Computed values

Calculations on the gas-phase dissociative ionization e⁻ + SiHBr3 → SiHBr2⁺ + Br + 2 e⁻ with B2GP-PLYP-D3(BJ)//ωB97X-D3(BJ) (remark: not checked against measurements) yield a reaction threshold energy from thermochemistry at 0 K of 11.42 eV.
Calculations on Na incorporated on the Ga sublattice in IGZO (R3m) (ordered host, 1×10²⁰ defects per cm³ in charge state -2, excluding free-carrier scattering) with HSE06 (partly with r2SCAN force constants) + T-matrix and Boltzmann transport (remark: the same calculation in r2SCAN missed its lab check on dopants that give free carriers; the defect's scattering is probably a little low; the real, disordered material conducts heat much less well) yield a mean phonon-defect scattering rate τ⁻¹ at 0.5 THz from the force-constant perturbation VK alone of 0.023 ns⁻¹, a mean phonon-defect scattering rate τ⁻¹ at 1 THz from the force-constant perturbation VK alone of 0.34 ns⁻¹, a mean phonon-defect scattering rate τ⁻¹ at 1.5 THz from the force-constant perturbation VK alone of 1.7 ns⁻¹, a mean phonon-defect scattering rate τ⁻¹ at 2 THz from the force-constant perturbation VK alone of 9.1 ns⁻¹, a mean phonon-defect scattering rate τ⁻¹ at 3 THz from the force-constant perturbation VK alone of 61 ns⁻¹ and a mean phonon-defect scattering rate τ⁻¹ at 4 THz from the force-constant perturbation VK alone of 78 ns⁻¹.
With r2SCAN+rVV10, we obtain for monoclinic (P21/c) HfO2 with Gd on 6.25% of the cation sites, Sc on 6.25% of the cation sites and compensating vacancies on 3.12% of the O sites (stress-free, one quasi-random Hf28Gd2Sc2O62 cell) a β of 98.9 deg and a cell volume divided by the number of cation sites of 34.70 Å³.
With r2SCAN+rVV10//rev-vdW-DF2, we obtain for atomic I adsorbed on Si-terminated hexagonal MoSi2(10-11) (remark: the same calculation in rev-vdW-DF2 missed its lab check on binding energies; the surface itself rearranges) a ΔG_ads (harmonic approximation, 200 °C, 10 Pa) of -1.79 eV, a ΔG_ads (harmonic approximation, 300 °C, 10 Pa) of -1.58 eV and a ΔG_ads (harmonic approximation, 400 °C, 10 Pa) of -1.37 eV.
Calculations on the etch step *AlF + HF(g) → *AlF-F + H (on 1 N) (HF splitting its H-F bond) on AlN(10-10) surface with one terminal Al-F bond per top-layer Al and one terminal N-H bond per top-layer N (computational cell spanning 0.93 nm² in the surface plane) with r2SCAN+rVV10 (remark: not checked against measurements; a higher saddle may lie on the way; the saddle covers only a later part of the step; the saddle covers only part of the step) yield a reverse activation energy of 1.05 eV.
Calculations on an In atom (bonded to 5 O; 4.00 Å from the defect) at an O vacancy holding one H (charge +1; as H on metal; the missing O was bonded to 2 In and 2 Zn; nearest metals Zn at 1.7 Å, In at 2.5 Å, In at 2.7 Å, Zn at 2.8 Å and Ga at 3.1 Å) in non-crystalline In–Ga–Zn oxide with [In]:[Ga]:[Zn] = 5:1:3 with HSE06 on r2SCAN geometries (remark: such values missed their lab check, which had only other elements; a learned potential made the glass; includes a lasting rearrangement of the glass) yield an indium-115 quadrupolar coupling C_Q of 125 MHz.
With HSE06 + transition-state theory with a kT/h prefactor, we obtain for a Ge dangling bond back-bonded to three Ge atoms near the GeO2/Ge(001) interface (1.5 Å into the Ge from interface 2, total charge 0, reaction: Ge• + HF → Ge-F + H) (remark: one path at one site in one model; the released atom ends up bonded, not free; more than one step, with one saddle converged; not checked against measurements) a log10 kr (s⁻¹, ZPE-corrected, T = 125 °C) of 4.5 and a log10 kr (s⁻¹, ZPE-corrected, T = 400 °C) of 8.2.
With harmonic transition-state theory on optB88-vdW//rev-vdW-DF2, we obtain for MoOCl4* dissociation to MoCl4* + O* on H/Mo(110) with 5.3 H atoms/nm² (1.12 nm² of surface per periodic cell) (remark: the same calculation in rev-vdW-DF2 missed its lab check on clean surfaces' barriers; the saddle has no imaginary mode on a rigid slab; may be too fast, as any rise to the separated fragments isn't counted) a log10 of the reactive uptake coefficient at 300 °C, excluding site blocking by the layer of 0.0.
With transition-state theory on RPBE//r2SCAN+rVV10, we obtain for the reaction GeH4(g) → GeH3* + H* (dissociative adsorption) at the two atoms of one dimer (bare Si and bare Si) on clean Si(001)-(2×1) surface with one Ge substituted just below the reaction site (cell cross-section 2.36 nm² parallel to the surface) (remark: r2SCAN+rVV10 missed its lab check on barriers) a decadic logarithm of the rate per available site in 1/s, from the gas phase over the barrier, at 1 Torr and 400 °C of 0.2, a decadic logarithm of the rate per available site in 1/s, from the gas phase over the barrier, at 1 Torr and 600 °C of 0.8, a decadic logarithm of the rate per available site in 1/s, from the gas phase over the barrier, at 1 Torr and 800 °C of 1.3 and a decadic logarithm of the rate per available site in 1/s, from the gas phase over the barrier, at 1 Torr and 1000 °C of 1.6.
With optB88-vdW//rev-vdW-DF2, we obtain for CCHCHCCCH2CH2CO/Ru(0001) (remark: the same calculation in rev-vdW-DF2 missed its lab check) an E_f [CH4(g)/H2O(g)/H2(g) reference] of 7.10 eV.
With rev-vdW-DF2 with HSE06 band edges, we obtain for vanadium (V, which isn't a vacancy) on Ti's site in anatase TiO2 (I41/amd) (with the pure elements as reservoirs) (remark: not checked against measurements) a formation energy with the Fermi level at midgap of 1.61 eV and a lowest-formation-energy charge state at midgap of 1 e.
Calculations on a surface W atom (bonded to H and 10 W; level with the adsorbate-free surface's top heavy atom; one of 3 alike) beside reacted H2 (split into 2 × H (on W)) on adsorbate-free W (110) facet (at a coverage of 0.88/nm²) with PBEsol ΔSCF on r2SCAN+rVV10 geometries (remark: its lab check passed, but had no case like this; other products may be lower) yield a W 4f7/2 binding energy (referenced to the Fermi level, calibrated to one measured line) of 31.22 eV and a W 4f7/2 chemical shift referenced to the substrate's own W 4f7/2 line of -0.17 eV.